crystal & case & theory & remark & segregation energy relative to an interstitial site in bulk CuAl2 (negative = favourable) [eV] \\
\hline
interstitial H at the Σ5 (310)[001] symmetric tilt grain boundary in θ-CuAl2 & preferred interstitial site, areal solute density 1/0.91 nm⁻² & r2SCAN meta-GGA & not checked against measurements & 0.03 \\